{"formula": "AsB2N", "case": "2D slab", "xc": "GGA-PBEsol", "lowest zone-center optical phonon frequency (negative if imaginary) [1/cm]": 161.8}
{"formula": "36H-CSi", "case": "biaxially strained by +1% in the (0001) plane", "xc": "r²SCAN", "lowest zone-center optical phonon frequency (negative if imaginary) [1/cm]": 26.86}